Calculated properties

With HSE, we obtain for a F atom occupying an O lattice site paired with a Si atom occupying a Hf lattice site in monoclinic hafnium oxide (charge 0, spin 1/2, on the O site with 3 Hf at a mean 2.08 Å, about C1 symmetry, nucleus: O with 3 Hf at 2.09 to 2.16 Å, 2.49 Å from the atom with the most spin) (remark: the sign means little, as η is near 1) a ¹⁷O NQCC of 0.47 MHz and a η$_{EFG}$ of 0.97. With r2SCAN on HSE06 geometries, we obtain for a Mn atom occupying a Zr lattice site in monoclinic zirconia [P2$_1$/c] (charge -1, spin 2, about C1 symmetry, nucleus: O with 2 Zr at 2.00 to 2.08 Å and 1 Mn at 2.18 Å, 2.18 Å from the atom with the most spin) a ¹⁷O NQCC of -1.15 MHz and a N↑ − N↓ in the atom's Voronoi cell of 0.064 electrons. With r2SCAN on HSE06 geometries, we obtain for S on O's site next to interstitial Na in alpha-quartz SiO2 [P3221] (charge 0, spin 1/2, about C1 symmetry, nucleus: O with 2 Si at 1.59 to 1.69 Å, 1.69 Å from the atom with the most spin) a ¹⁷O NQCC of -4.83 MHz and a N↑ − N↓ in the atom's Voronoi cell of 0.091 electrons. With r2SCAN on HSE06 geometries, we obtain for a N atom occupying an O lattice site paired with an Y atom occupying a Hf lattice site in HfZrO$_4$ (HZO) [Pc] (polar orthorhombic phase, Hf and Zr in alternate (001) planes, charge +3, spin 1/2, on the O site with 2 Hf and 1 Zr at a mean 2.11 Å, about C1 symmetry, nucleus: O with 2 Zr at 2.13 to 2.25 Å and 2 Hf at 2.13 to 2.34 Å, 2.53 Å from the atom with the most spin) a ¹⁷O NQCC of -1.36 MHz and a N↑ − N↓ in the atom's Voronoi cell of 0.019 electrons. With r2SCAN on HSE06 geometries, we obtain for a Cl atom occupying an O lattice site paired with a Fe atom occupying a Ga lattice site in monoclinic gallium oxide (charge +1, spin 5/2, on the O site with 3 Ga at a mean 1.91 Å and the Ga site with 6 O at a mean 2.00 Å, about C1 symmetry, nucleus: O with 3 Ga at 1.88 to 2.04 Å and 1 Fe at 2.13 Å, 2.13 Å from the atom with the most spin) a ¹⁷O NQCC of -2.04 MHz and a N↑ − N↓ in the atom's Voronoi cell of 0.082 electrons. With r2SCAN on HSE06 geometries, we obtain for a Ga atom occupying a Sn lattice site paired with a Ta atom occupying a Sn lattice site in cassiterite (tin dioxide) (charge +1, spin 1/2, about Cs symmetry, nucleus: O with 1 Ga at 2.16 Å and 2 Sn at 2.19 to 2.21 Å, with the most spin) a ¹⁷O NQCC of -9.20 MHz and a N↑ − N↓ in the atom's Voronoi cell of 0.717 electrons. Calculations on Zn on Al's site next to a vacancy of O in α-Al2O3 [R-3c] (charge +2, spin 1/2, about C1 symmetry, nucleus: O with 4 Al at 1.86 to 1.98 Å, 2.69 Å from the atom with the most spin, mean of 2 alike) with r2SCAN on HSE06 geometries yield a ¹⁷O NQCC of 1.67 MHz and a N↑ − N↓ in the atom's Voronoi cell of 0.031 electrons. With r2SCAN on HSE06 geometries, we obtain for an Ag atom occupying a Zn lattice site paired with a N atom occupying an O lattice site in zincite (zinc oxide) (charge +2, spin 1, about Cs symmetry, nucleus: O with 4 Zn at 1.91 to 2.06 Å, 4.68 Å from the atom with the most spin) (remark: the sign means little, as η is near 1) a ¹⁷O NQCC of 1.27 MHz. With DD-PBE0 on HSE06 geometries, we obtain for a La atom occupying a Hf lattice site paired with a Si-on-Hf antisite defect in zircon-type hafnium silicate (charge -2, spin 1/2, about C1 symmetry, nucleus: O with 1 Si at 1.63 Å and 1 Hf at 2.09 Å, 2.2 Å from the atom with the most spin) (remark: the sign means little, as η is near 1) a ¹⁷O NQCC of 3.19 MHz. Calculations on a N atom occupying an O lattice site paired with a N atom occupying an O lattice site in cubic yttrium oxide [Ia-3] (charge +2, spin 1, about C2 symmetry, nucleus: O with 4 Y at 2.20 to 2.35 Å, 4.61 Å from the atom with the most spin, mean of 2 alike) with r2SCAN on HSE06 geometries yield a ¹⁷O NQCC of -0.88 MHz and a N↑ − N↓ in the atom's Voronoi cell of 0.005 electrons. Calculations on Zn on Ti's site in anatase TiO2 [I41/amd] (charge -1, spin 1/2, about C2v symmetry, nucleus: O with 2 Ti at 2.07 Å and 1 Zn at 2.21 Å, with the most spin) with r2SCAN on HSE06 geometries (remark: this charge is never the stable one) yield a ¹⁷O NQCC of -13.5 MHz and a N↑ − N↓ in the atom's Voronoi cell of 0.846 electrons. With r2SCAN on HSE06 geometries, we obtain for a B atom occupying a Mg lattice site paired with a Ti atom occupying a Mg lattice site in rock-salt magnesium oxide (charge 0, spin 3/2, about C1 symmetry, nucleus: O with 5 Mg at 1.96 to 2.05 Å, 4.81 Å from the atom with the most spin) (remark: a state with opposed spins is lower; the ground state is unsure) a ¹⁷O NQCC of 1.55 MHz and a N↑ − N↓ in the atom's Voronoi cell of 0.042 electrons. Calculations on a Pd atom occupying a Ti lattice site in tetragonal strontium titanate [I4/mcm] (charge -2, spin 1, about Ci symmetry, nucleus: O with 1 Ti at 1.80 Å, 1 Pd at 2.12 Å and 4 Sr at 2.64 to 2.89 Å, 2.12 Å from the atom with the most spin, mean of 6 alike) with r2SCAN on HSE06 geometries (remark: some of the distortion may be the host's own) yield a ¹⁷O NQCC of -1.90 MHz and a N↑ − N↓ in the atom's Voronoi cell of 0.083 electrons.